NiAs2O4 [P42/mbc, No. 135]; r2SCAN; magnetization M 0.00 μB per atom
chalcopyrite In0.5Ga0.5P; r²SCAN+rVV10, for its lowest face; surface energy 0.93 J m⁻²; surface ionization energy 5.49 eV
Mg2Si [Fm-3m]; the study of doping limits (r²SCAN, against HSE06's band edges); p-type Fermi level limit above E_v -0.31 eV; n-type Fermi-level limit below E_C -0.67 eV
MnCo [P4mm, No. 99]; RPBE (remark: on (001)); PZC (RPBE) -1.27 V; RPBE electric double-layer capacitance 19.5 μF/cm²
FeGe16Si6O44(PO4) [C2, No. 5]; r2SCAN (remark: the magnetic order is undecided); magnetization M 0.07 μB per atom
Pt2GaO6 [P42/mnm], (100) surface; r2SCAN; work function Φ 6.95 eV
Sb2SeBr4 [P1, No. 1]; HSE06; calculated smallest valence-to-conduction band separation at the same k-point 2.92 eV; calculated band gap with SOC 2.56 eV
Ti5Fe2Ru8Sn2Si3 [I4/mmm, No. 139]; r²SCAN+rVV10; ΔE_f -0.73 eV per atom
Lu4Si9O3N14 [Cm]; r2SCAN; cell volume per atom 12.3 Å³/atom
Li4Ca2FeSiO8 [P-42m, No. 111]; r²SCAN+U (remark: the magnetic order is undecided); site magnetic moment (max.) 3.14 μ_B; μ_0M 0.28 T; energy advantage of parallel spin alignment over the best alternative arrangement 0.0 meV per magnetic atom
U4Zr5C9 [P-3m1, No. 164]; r2SCAN; cell volume per atom 14.2 Å³/atom
CaBe2(NH3)2F6 [P-3], (01-11) surface; r²SCAN+rVV10; IP 7.84 eV
InS (indium monosulfide) [Cm, No. 8]; PBEsol; ΔE_f -0.51 eV per atom; vs experiment: InS (Pnnm): formation enthalpy = -33 kcal/mol, or -0.716 eV/atom (298 K)
ordered Sc0.5In0.5ZrN [P63/mmc, No. 194]; r2SCAN; ΔE_f -1.51 eV per atom
OsIr3Pt4Si4 [P-43m, No. 215]; OFR2; magnetization M 0.00 μB per atom
Ca15Sn16RuO48 [R3, No. 146]; B3LYP; magnetization M 0.00 μB per atom
RbKCuVSe4 [C2, No. 5]; r²SCAN+rVV10; modulus of rigidity 9 GPa; modulus of elasticity 25 GPa
Mg14SnSe16 [I4/mmm, No. 139]; r²SCAN+rVV10; bulk modulus K 62 GPa
SnF3 [R-3]; r2SCAN; theoretical density 4.30 g/cm³; energy relative to the most stable decomposition products 29 meV/atom; cohesive energy 4.05 eV per atom
(30-34) Sr6RhCu5As6 surface [P-62m, No. 189]; r2SCAN; work function Φ 3.48 eV
La2LuMgSi2O9F [P1, No. 1]; HSE06; calculated smallest valence-to-conduction band separation at the same k-point 6.62 eV
Mn3Co2 [R-3m, No. 166]; OFR2; theoretical density 8.76 g/cm³; N(E_F) 1.16 per eV per atom
(010) InAl2As3 surface [Cc, No. 9]; the study of adsorption in HSE06+D4 (starting from r²SCAN+rVV10's structures); E_ads(O) from HSE06+D4 0.21 eV; E_ads(S) from HSE06+D4 -0.24 eV; difference in adsorption energies ΔE_ads(O) − ΔE_ads(S) from D4-corrected HSE06 0.45 eV
WC (tungsten carbide) [Pm-3m, No. 221]; r2SCAN; ΔE_f 0.69 eV per atom; vs experiment: WC (P-6m2): formation enthalpy = -38 kJ/mol (298 K)